Computed values

Task: estimate the RPBE + transition-state theory with a kT/h prefactor result for an O vacancy near the interface of SiO2 on polar Al0.25Ga0.75N surfaces (1.0 Å into the amorphous SiO2 from interface 1, the metal face, (0001), of Al0.25Ga0.75N against SiO2, total charge 0, reaction: the O vacancy + H2 → 2 H on its cations) (remark: one path at one site in one model; not checked against measurements).
Answer: log10 k_−1 (k_−1 in s⁻¹, reverse step, ZPE-corrected) at 125 °C -1.9 and log10 k_−1 (k_−1 in s⁻¹, reverse step, ZPE-corrected) at 400 °C 4.4